## beta-Ga2Se3 (space group Cc), (010) surface, 11.7 Å film
DFT (PBE) results
remark: doubtful: it includes the strain energy of another functional's geometry
surface energy: 0.34 J/m2